At the r2SCAN+D3(BJ) level, BiAsSeTe<sub>2</sub> [P2/m] shows a formation energy of -0.16 eV/atom. According to PBEsol+D3(BJ), Mg2Hg5Te7 [R3m] (remark: doubtful: it includes the strain energy of another functional's geometry) has a formation energy of -0.23 eV/atom. At the DFT (PBEsol) level, RuAsP [Pmn2<sub>1</sub>] shows a formation energy of -0.56 eV/atom. At the vdW-DF-cx level, La<sub>2</sub>CuAgGe<sub>2</sub> [P-6m2] (remark: doubtful: it includes the strain energy of another functional's geometry) shows a formation energy of -0.62 eV/atom.